Calculated properties

- CoNi3Cu2In2 (Fmmm): r2SCAN density of states within about 0.4 eV of the Fermi energy 0.510 states/eV per atom, degree of spin polarisation around EF -18.94 %, maximum zone-centre vibrational frequency of the computational cell 263.8 cm⁻¹, maximum local spin moment 1.745 μ_B
- LaCo2BGe (I4mm): WC density of states within about 0.4 eV of the Fermi energy 0.628 states/eV per atom
- MnMoCo2 (P4/mmm): PBEsol+SOC density of states within about 0.4 eV of the Fermi energy 0.891 states/eV per atom, maximum local spin moment 1.423 μ_B, maximum on-site orbital magnetic moment (absolute value) 0.015 μ_B
- La2NiIr (Cm): mBEEF density of states within about 0.4 eV of the Fermi energy 1.020 states/eV per atom
- Fe2As2O7 (C2/m): WC density of states within about 0.4 eV of the Fermi energy 0.479 states/eV per atom, degree of spin polarisation around EF -96.46 %, maximum local spin moment 3.551 μ_B
- ordered ZrTaSi0.5Ge0.5 (Cmcm): HSE12s density of states within about 0.4 eV of the Fermi energy 0.400 states/eV per atom, maximum zone-centre vibrational frequency of the computational cell 354.6 cm⁻¹
- TiNb2 (P63/mmc): vdW-DF-cx density of states within about 0.4 eV of the Fermi energy 1.198 states/eV per atom, maximum zone-centre vibrational frequency of the computational cell 284.0 cm⁻¹
- germanium ditelluride (P21/c), at 3 GPa: HSE06+D3(BJ) density of states within about 0.4 eV of the Fermi energy 0.146 states/eV per atom
- Ti3Ta2NbCu3Ru3 (Cmm2): optB86b-vdW density of states within about 0.4 eV of the Fermi energy 0.713 states/eV per atom
- ordered TiMoSe2.5Te1.5 (P3m1), on the lattice of W2Mo2Se5Te3: LDA density of states within about 0.4 eV of the Fermi energy 0.468 states/eV per atom
- LaAuAl (Imm2), on the lattice of LaZnAl: rVV10 density of states within about 0.4 eV of the Fermi energy 0.645 states/eV per atom
- CsCl-type RuSi (Pm-3m): MS0 density of states within about 0.4 eV of the Fermi energy 0.135 states/eV per atom
- Nb4Co3Ir (I4/mmm): PBEsol density of states within about 0.4 eV of the Fermi energy 1.044 states/eV per atom, Hill-averaged shear modulus GH 71.75 GPa, VRH Young's modulus 195.6 GPa, maximum zone-centre vibrational frequency of the computational cell 277.6 cm⁻¹, mixing energy relative to NbIr and NbCo in the P4/mmm structure 18.61 meV/atom, isotropic Poisson ratio (VRH) 0.363
- tungsten silicide (Fmmm): BLYP density of states within about 0.4 eV of the Fermi energy 0.127 states/eV per atom
- CdSbAs (R3m): PBEsol density of states within about 0.4 eV of the Fermi energy 0.393 states/eV per atom, maximum zone-centre vibrational frequency of the computational cell 171.0 cm⁻¹
- Sc2HfN2 (Immm): PBEsol density of states within about 0.4 eV of the Fermi energy 0.463 states/eV per atom, maximum zone-centre vibrational frequency of the computational cell 549.2 cm⁻¹
- La3FeRu2Co6 (C2/m): AM05 density of states within about 0.4 eV of the Fermi energy 1.168 states/eV per atom, degree of spin polarisation around EF -33.73 %, maximum local spin moment 2.227 μ_B
- Ti6HfNb2In3 (Cmmm): TM density of states within about 0.4 eV of the Fermi energy 1.162 states/eV per atom
- ordered Ni5Si0.5Ge0.5 (P-1): WC density of states within about 0.4 eV of the Fermi energy 1.363 states/eV per atom, maximum local spin moment 0.002 μ_B
- LaEuPd6Au4 (Immm): PBEsol density of states within about 0.4 eV of the Fermi energy 1.163 states/eV per atom, degree of spin polarisation around EF 58.78 %, Hill-averaged shear modulus GH 55.96 GPa, VRH Young's modulus 147.9 GPa, maximum local spin moment 6.691 μ_B, isotropic Poisson ratio (VRH) 0.322
- Hf2Nb7 (C2/m): r²SCAN+D3(BJ) density of states within about 0.4 eV of the Fermi energy 1.291 states/eV per atom
- Sc3CoPt2 (P4/mmm): r2SCAN density of states within about 0.4 eV of the Fermi energy 0.437 states/eV per atom, degree of spin polarisation around EF 24.82 %, maximum local spin moment 1.462 μ_B
- Al5N2Sb2P (Cm): r2SCAN density of states within about 0.4 eV of the Fermi energy 0.165 states/eV per atom, maximum zone-centre vibrational frequency of the computational cell 636.2 cm⁻¹
- Mg4Pt3AuAl2 (C2): optB88-vdW density of states within about 0.4 eV of the Fermi energy 0.315 states/eV per atom